Calculated properties

## WNiB2 (Pnma, no. 62)
r2SCAN results
ΔE_f: -0.3 eV atom⁻¹

## Y2IrGe6 (Cmce)
r2SCAN results
ΔE_f: -0.6 eV atom⁻¹

## La3RhGa (C2/m, no. 12)
r2SCAN results
ΔE_f: -0.6 eV atom⁻¹

## TaRuPtCu (F-43m, no. 216)
r2SCAN results
ΔE_f: -0.4 eV atom⁻¹

## Sc2MoFe3 (P63/mmc, no. 194)
r2SCAN results
ΔE_f: 0.0 eV atom⁻¹

## La6RhAg2C (P21/c, no. 14)
r2SCAN results
ΔE_f: -0.3 eV atom⁻¹

## KCN (R3m)
r2SCAN results
ΔE_f: -0.3 eV atom⁻¹
lab value: KCN (Fm-3m): formation enthalpy -28.3 kcal/mol, or -0.409 eV/atom (291 K)

## MgNi2Cl6 (C2/m, no. 12)
r²SCAN+U+rVV10 results
ΔE_f: -1.4 eV atom⁻¹

## SrCoP (P4/nmm)
r²SCAN+rVV10 results
ΔE_f: -0.8 eV atom⁻¹

## U6ON5 (C2/m, no. 12)
r2SCAN results
ΔE_f: -1.7 eV atom⁻¹

## BaMnO3 (barium manganite) (P-6m2, no. 187)
r²SCAN+U results
ΔE_f: -2.5 eV atom⁻¹

## Zr8Te2S (C2/m)
r2SCAN results
ΔE_f: -0.7 eV atom⁻¹

## BaSm2CuO5 (Pnma, no. 62)
r2SCAN results
ΔE_f: -2.9 eV atom⁻¹

## YbCdP2O7 (P-1, no. 2)
r2SCAN results
ΔE_f: -2.5 eV atom⁻¹

## NaAgBiCl5 (C2/c, no. 15)
r²SCAN+rVV10 results
ΔE_f: -1.3 eV atom⁻¹

## Ca2PtZn3 (P63/mmc, no. 194)
r2SCAN results
ΔE_f: -0.6 eV atom⁻¹